The reaction Zr* + 4 F* + CO(g) → Zr vacancy + ZrF4(CO)(g) at a top Zr atom (originally bonded to 6 F) on amorphous form of ZrF4 (surface area of 1.39 nm² per cell) was studied in HSE06-D3(BJ)//r2SCAN+rVV10 (remark: not checked against measurements; one site of one small amorphous model), where its ΔE_overall per atom removed equals 2.44 eV.

one Sb adatom at the triangular-microfaceted B step of the Ru(0001) surface was studied in RPBE (remark: the same calculation in r2SCAN+rVV10 missed its lab check on barriers), where its activation energy for adatom hopping on the upper terrace equals 0.214 eV, its hop barrier for an adatom attached at the step's foot, moving along the step equals 0.449 eV, its interlayer hopping barrier Ea, upper step edge → lower terrace equals 0.609 eV, its Ehrlich-Schwoebel (ES) barrier, hopping mechanism, as descent saddle minus terrace saddle equals 0.437 eV, its activation energy for step descent via the exchange mechanism, starting at the upper edge equals 0.928 eV and its step-edge (Ehrlich–Schwoebel) barrier for interlayer exchange, descent saddle minus terrace saddle equals 0.756 eV.